Calculated properties

Compound; System; Theory; Remark; ΔEB(Zn 1s, initial state) with respect to the pristine-film Zn average [eV]; Defect-induced initial-state shift in the Zn 1s binding energy of the same atom [eV]
amorphous InGaZnO4; "Zn atom (bonded to 4 O; 2.33 Å from the defect) at interstitial H (charge -1; as a hydroxyl; nearest metals Zn at 2.3 Å, In at 2.4 Å, Zn at 2.4 Å, Zn at 2.5 Å and Zn at 2.8 Å)"; r²SCAN; "not checked against measurements; a learned potential made the glass; it may ionize in a larger cell; metals trap two of the electrons, and in HSE06 such forms are almost never as stable as charge +1; includes a lasting rearrangement of the glass; without the cell's charged background, about 0.2 eV higher per unit of positive charge; with the core hole its sign may differ"; 0.48; 0.59